According to rev-vdW-DF2, an ordered monolayer of the aminosilane C6H17NSi (O-H* + R-SiMe2(NMe2) → O-SiMe2R* + HNMe2, R = ethyl) on hydroxylated α-Al2O3(0001), with 15.3 bridging OH per nm² (3.41 molecules per nm², 2 per cell) has an average number of bonds to the surface of 1 per molecule and a mean bond length between adsorbate Si and surface O of 1.67 angstrom.
At the rev-vdW-DF2 level, an ordered monolayer of the phosphonic acid C6H7O3P (R-PO(OH)2 → RPO3H* + ½ H2, R = phenyl) on adsorbate-free Cu(100) surface (3.94 molecules per nm², 2 per cell) shows an average number of bonds to the surface of 3 per molecule and a mean bond length between adsorbate O and surface Cu of 2.15 angstrom.